First-principles data

formula & symmetry & system & theory & remark & result \\
\hline
Ga2B3P5 & Imm2, No. 44 & +2.4% uniaxial strain along [001] & DFT (r2SCAN) & - & hole conductivity effective mass (directional harmonic mean) 0.300 mₑ \\
HfTaSi2 & Pmmm, No. 47 & - & DFT (r2SCAN) & doubtful: it includes the strain energy of another functional's geometry & ΔE_f -0.31 eV per atom \\